Simulation summary

* MgAg2Ga6 in P6/mmm: r2SCAN L* 95, a* value 0.00, CIELAB b* 2, CIE 1976 a,b chroma 2
* Cu₂Pd₃Si in Cmmm: r2SCAN interband ε_2 at 3 eV 8.5, interband ε_2 at 5 eV 5.6
* CaEu₂NbO₆ in P2₁/c: r2SCAN occupation n_5d per Eu atom 1.0, DOS-weighted average of E − E_F over occupied Eu 5d states -4.37 eV, occupation n_4f per Eu atom 6.4, DOS-weighted average of E − E_F over occupied Eu 4f states -0.69 eV, occupation n_4d per Nb atom 2.5, DOS-weighted average of E − E_F over occupied Nb 4d states -5.49 eV
* C₁₆H₁₂BrNO₂ in P-1: r2SCAN+rVV10 electron effective mass along a direction 21° from [100] 2.5 mₑ, conduction-band effective mass at 9° from [1−11] 3.8 mₑ, conduction-band effective mass at 2° from [1−1−1] 13 mₑ
* CuRhSrZn in R3m: r2SCAN G-modulus 27.4 GPa, Young's modulus E 71.9 GPa, ν 0.31, ρ 6.32 g/cc, bulk modulus under hydrostatic loading 60.5 GPa, universal anisotropy 2.4
* Al₆AuGe₄La₂ in R-3m: r2SCAN reflectivity at 450 nm 48 %, reflectivity at 550 nm 46 %, reflectivity at 633 nm 47 %, reflectivity at 650 nm 48 %
* HfTi2Pd4As4 in Pm: r2SCAN DOS at E_F 0.14 per eV per atom
* BaCu₂F₇ in C2/c: r2SCAN DOS at E_F 0.13 per eV per atom
* Sc3ZrCu4 in P4/mmm: r2SCAN interband ε_2 at 3 eV 8.5, interband ε_2 at 5 eV 7.7
* C32H32CuN2O10 in P-1: HSE06 maximum magnitude of the atomic-sphere moment μ(Cu) 0.71 μ_B
* La₆Pd₅Pt in Immm: r2SCAN interband ε_2 averaged over 800–2500 nm 6.9
* Ag₅AlPd₆ in Cmmm: r2SCAN Al-site V_zz 0.43 ×10²¹ V/m², Al-site field-gradient asymmetry parameter 0.67, magnitude of e²qQ/h at the Al site 1.53 MHz, frequency of the uppermost Al NQR line 0.428 MHz
* Pb5Al3F19 in I4cm: r2SCAN nearest-neighbour bond length d(Al–F) 1.78 Å, nearest-neighbour bond length d(Pb–F) 2.34 Å
* CdCl₆Ni₂ in P-31m: r2SCAN+U+rVV10 shifted to the HSE06 gap ordinary refractive index at 589 nm 1.94, refractive index along the c axis at 589 nm 1.87
* Cu₄Ge₄Nb₅ in I4/m: r2SCAN bulk modulus B_0 181 GPa
* ClH₂K₃ in P-3m1: r2SCAN+rVV10 magnitude of e²qQ/h at the Cl site 2.73 MHz, frequency of the uppermost Cl NQR line 1.37 MHz
* AlBO₄Sn in Pnma: r2SCAN shifted to the HSE06 gap photon energy at which the direct absorption coefficient reaches 1 μm⁻¹ 4.01 eV, calculated onset–gap separation (E_onset − E_gap) 0.35 eV, photon energy at which the direct absorption coefficient reaches 10 μm⁻¹ 4.12 eV, direct absorption coefficient at 589 nm 0.00 per μm, maximum theoretical PV efficiency for a 0.5-micrometer-thick absorber (direct absorption only) 0.1 %
* IrPt₇ in Fm-3m: r2SCAN Bader partial charge averaged over Ir sites 0.12 e, Bader partial charge averaged over Pt sites -0.02 e
* Ge₂PtSc₆Se₃ in C2/m: r2SCAN plasma frequency ω_p 2.18 eV, rms band velocity at the Fermi level 2.93 ×10⁵ m/s, resistivity–mean free path product (ρλ) 33.9 ×10⁻¹⁶ Ω m², minimum unscreened plasma frequency 1.82 eV, maximum plasma energy ħω_p 2.49 eV, resistivity–mean free path product along the best axis 27.2 ×10⁻¹⁶ Ω m²
* AmCuO₆Ra₂ in I4/mmm: r2SCAN energy above the hull (EAH) 0.0 meV/atom, cohesion energy 4.91 eV/atom, ρ 9.33 g/cc, formation energy per atom including spin-orbit coupling -2.365 eV/atom
* Ag₃CuF₈ in R-3m: r2SCAN fractional change in magnetic moment per fractional change in volume 0.29, bulk modulus under hydrostatic loading 98.1 GPa
* Sr2RhPuO6 in P21/c: r2SCAN+U calculated bandgap 0.74 eV
* Au₄HfPd in C2/m: r2SCAN absorption cross section per particle volume (C_abs/V) for a small sphere immersed in water, 400 to 700 nm 14 μm²/μm³, absorption cross section per particle volume (C_abs/V) for a small sphere immersed in water, 700 to 1350 nm 4.5 μm²/μm³
* AgCu2TaS4 in I-42m: r2SCAN nearest-neighbour bond length d(Ta–S) 2.30 Å, nearest-neighbour bond length d(Cu–S) 2.31 Å, nearest-neighbour bond length d(Ag–S) 2.53 Å
* Cu₆MnSn in Amm2: r2SCAN largest on-site spin moment (sphere-integrated) 4.03 μ_B
* Ga₅Ni₂Y₄ in P2/m: r2SCAN plasma frequency ω_p 3.99 eV, rms band velocity at the Fermi level 4.45 ×10⁵ m/s, resistivity–mean free path product (ρλ) 14.9 ×10⁻¹⁶ Ω m², minimum unscreened plasma frequency 2.91 eV, maximum plasma energy ħω_p 5.40 eV, resistivity–mean free path product along the best axis 8.97 ×10⁻¹⁶ Ω m²
* Pd₂SbSc in Pmmn: r2SCAN volume 17.7 Å³/atom
* Ca2In5Sn in Pbam: r2SCAN occupation n_5p per Sn atom 2.9, DOS-weighted average of E − E_F over occupied Sn 5p states -2.47 eV
* LiSnSbCl6 in P312: r2SCAN+rVV10 effective mass of holes in the a–b plane 1.0 mₑ, hole effective mass along the c axis 1.3 mₑ
* BaCoPuSe₃ in Cmcm: r2SCAN+rVV10 magnitude of e²qQ/h at the Co site 23.7 MHz, frequency of the uppermost Co NQR line 5.05 MHz
* Ac₂CaHfO₆ in P2₁/c: r2SCAN nearest-neighbour bond length d(Hf–O) 2.08 Å, nearest-neighbour bond length d(Ca–O) 2.32 Å, nearest-neighbour bond length d(Ac–O) 2.48 Å
* Ca2MnTaO6 in P21/m: r2SCAN+U Bader partial charge averaged over Ca sites 1.60 e, Bader partial charge averaged over Mn sites 1.84 e, Bader partial charge averaged over Ta sites 2.98 e, Bader partial charge averaged over O sites -1.34 e